Simulation summary

Q: What does r2SCAN give for cubic barium titanium oxide in No. 221 (under uniaxial strain of +1.5% in the [110] direction)?
A: The effective mass of electrons is 0.62 mₑ.
In the lab, unstrained BaTiO3 (P4mm) shows an electron mass of 6.5 m_e.

Q: What does PBEsol give for Cu6GaSn in Pmm2 (-0.8% biaxial strain in the (001) plane)?
A: The lattice parameter a is 4.206 Å, the lattice parameter b is 5.297 Å, the cell length c is 4.618 Å, the volumetric mass density is 9.194 g/cc, the mean nearest-neighbour (NN) spacing is 2.555 Å and the shortest Sn–neighbor distance in the first coordination shell is 2.648 Å.

Q: What does PBE give for K<sub>4</sub>SbTaO<sub>6</sub> in No. 143 (remark: doubtful)?
A: The effective mass of electrons is 1.68 mₑ.

Task: estimate the PBEsol result for Li18Si3Ge5 in P3m1.
Answer: density of states within about 0.4 eV of the Fermi energy 0.204 states/eV per atom